* polar orthorhombic (Pca21) ZrO2 with N on 3.12% of the anion sites and H on 3.12% of the anion sites, no external stress, supercell composition Zr₃₂O₆₀N₂H₂: r2SCAN+rVV10 (remark: not checked against measurements) tr(ε_∞)/3 5.19
* Hf₀.₅Zr₀.₅O₂:Ge,Ti (3.12 and 3.12 cat%, respectively) in the monoclinic P21/c phase, stress-free, Hf₁₅Zr₁₅GeTiO₆₄ SQS supercell, one configuration: r²SCAN (remark: not checked against measurements) tr(ε_∞)/3 4.74
* tetragonal (P42/nmc) ZrO2 with Sb on 18.8% of the cation sites and compensating vacancies on 4.69% of the O sites, stress-free, one quasi-random Zr26Sb6O61 cell: r²SCAN (remark: not checked against measurements; the tetragonal cell is distorted, and is tetragonal only on average) tr(ε_∞)/3 5.25
* polar orthorhombic (Pca21) ZrO₂ with La on 6.25% of the cation sites and Nb on 6.25% of the cation sites, stress-free, Zr₂₈La₂Nb₂O₆₄ SQS supercell, one configuration: r2SCAN+rVV10 (remark: not checked against measurements) tr(ε_∞)/3 5.12
* HfO₂ in the tetragonal P42/nmc structure with Cr replacing 18.8% of the cations, charge-balanced by vacancies on 4.69% of the O sites, stress-free, Hf₂₆Cr₆O₆₁ SQS supercell, one configuration: PBEsol (remark: not checked against measurements; the tetragonal cell is distorted, and is tetragonal only on average) tr(ε_∞)/3 5.53
* ZrO₂ with the monoclinic P21/c structure and 6.25% cationic substitution by Si, stress-free, Zr₃₀Si₂O₆₄ SQS supercell, one configuration: LDA (remark: not checked against measurements) tr(ε_∞)/3 5.16
* Hf₀.₅Zr₀.₅O₂ with the monoclinic P21/c structure and 9.38% cationic substitution by Ce, stress-free, Zr₁₅Hf₁₄Ce₃O₆₄ SQS supercell, one configuration: HSE06 (remark: not checked against measurements) tr(ε_∞)/3 4.48
* tetragonal (P42/nmc) HfO₂ doped with 12.5 cation% Ce clustered on neighboring cation sites, no external stress, supercell composition Hf₂₈Ce₄O₆₄: HSE06 (remark: not checked against measurements; the tetragonal cell is distorted, and is tetragonal only on average; the cell is held, and may deform if free) tr(ε_∞)/3 4.55
* Hf₀.₅Zr₀.₅O₂ in the tetragonal P42/nmc structure with La replacing 6.25% of the cations, charge-balanced by vacancies on 1.56% of the O sites, in-plane lattice fixed to the polar phase's (001) plane at -2% biaxial strain, most stable orientation of this phase, one Hf₁₅Zr₁₅La₂O₆₃ special quasirandom structure: LDA (remark: not checked against measurements) tr(ε_∞)/3 5.38
* tetragonal P42/nmc ZrO₂ with Y and Ta substituting 6.25% and 6.25% of the cations, respectively, stress-free, Zr₂₈Y₂Ta₂O₆₄ SQS supercell, one configuration: LDA (remark: not checked against measurements) tr(ε_∞)/3 5.56
* tetragonal P42/nmc HfO₂ with La and Ta substituting 3.12% and 3.12% of the cations, respectively, stress-free, Hf₃₀LaTaO₆₄ SQS supercell, one configuration: HSE06 (remark: not checked against measurements; the tetragonal cell is distorted, and is tetragonal only on average) tr(ε_∞)/3 4.44
* Sm-doped polar orthorhombic HfO₂ (Pca2₁) with Sm on 18.8% of cation sites and charge-compensating vacancies on 4.69% of O sites, stress-free, Hf₂₆Sm₆O₆₁ SQS supercell, one configuration: r2SCAN+rVV10 (remark: not checked against measurements; the polar phase is strongly distorted) tr(ε_∞)/3 4.60
* monoclinic (P21/c) ZrO2 with N on 6.25% of the anion sites and compensating vacancies on 3.12% of the O sites, stress-free, Zr32O58N4 cell: LDA (remark: not checked against measurements) tr(ε_∞)/3 5.46
* tetragonal P42/nmc ZrO₂ with Y and Nb substituting 3.12% and 3.12% of the cations, respectively, stress-free, Zr₃₀YNbO₆₄ SQS supercell, one configuration: r²SCAN (remark: not checked against measurements) tr(ε_∞)/3 5.08
* HfO₂ in the tetragonal P42/nmc structure with Sc replacing 6.25% of the cations, charge-balanced by vacancies on 1.56% of the O sites, in-plane lattice fixed to the polar phase's (111) plane at -2% biaxial strain, most stable orientation of this phase, one Hf₃₀Sc₂O₆₃ special quasirandom structure: LDA (remark: not checked against measurements) tr(ε_∞)/3 5.14
* tetragonal (P42/nmc) HfO₂ with Zr on 25% of the cation sites, the dopants occupying adjacent cation planes in turn, normal to the c axis of the polar phase, no external stress, supercell composition Hf₂₄Zr₈O₆₄: r2SCAN+rVV10 (remark: not checked against measurements) tr(ε_∞)/3 4.85
* tetragonal (P42/nmc) Hf0.5Zr0.5O2 with Gd on 12.5% of the cation sites and compensating vacancies on 3.12% of the O sites, clamped to the polar phase's (001) plane at 0% biaxial strain, in its own lowest orientation, one quasi-random Hf14Zr14Gd4O62 cell: r2SCAN+rVV10 (remark: not checked against measurements; the tetragonal cell is distorted, and is tetragonal only on average) tr(ε_∞)/3 4.82
* monoclinic (P21/c) Hf0.5Zr0.5O2 with Mn on 3.12% of the cation sites and compensating vacancies on 1.56% of the O sites, stress-free, one quasi-random Zr16Hf15MnO63 cell: PBEsol (remark: not checked against measurements) tr(ε_∞)/3 5.13
* ZrO₂ in the tetragonal P42/nmc structure with Al replacing 6.25% of the cations, charge-balanced by vacancies on 1.56% of the O sites, in-plane lattice fixed to the polar phase's (111) plane at -3% biaxial strain, most stable orientation of this phase, one Zr₃₀Al₂O₆₃ special quasirandom structure: r²SCAN (remark: not checked against measurements; the tetragonal cell is distorted, and is tetragonal only on average) tr(ε_∞)/3 4.87
* monoclinic P21/c HfO₂ with 9.38% cation-site Cd doping and 4.69% of O sites vacant for charge compensation, stress-free, Hf₂₉Cd₃O₆₁ SQS supercell, one configuration: HSE06 (remark: not checked against measurements) tr(ε_∞)/3 4.18
* polar orthorhombic (Pca21) ZrO2 with Pb on 6.25% of the cation sites and compensating vacancies on 3.12% of the O sites, stress-free, one quasi-random Zr30Pb2O62 cell: r²SCAN (remark: not checked against measurements) tr(ε_∞)/3 5.13
* charge-compensated Gd/Sc co-doped polar orthorhombic Hf₀.₅Zr₀.₅O₂ (Pca2_1) with Gd on 3.12% and Sc on 3.12% of cation sites and vacancies on 1.56% of O sites, stress-free, Hf₁₅Zr₁₅GdScO₆₃ SQS supercell, one configuration: LDA (remark: not checked against measurements) tr(ε_∞)/3 5.28
* Si-doped tetragonal Hf₀.₅Zr₀.₅O₂ (P42/nmc) with 6.25% of the cation sites substituted, in-plane lattice fixed to the polar phase's (111) plane at -2% biaxial strain, most stable orientation of this phase, one Hf₁₅Zr₁₅Si₂O₆₄ special quasirandom structure: PBEsol (remark: not checked against measurements; the tetragonal cell is distorted, and is tetragonal only on average) tr(ε_∞)/3 5.17
* tetragonal (P42/nmc) ZrO2 with Ge on 18.8% of the cation sites, stress-free, one quasi-random Zr26Ge6O64 cell: LDA (remark: not checked against measurements) tr(ε_∞)/3 5.38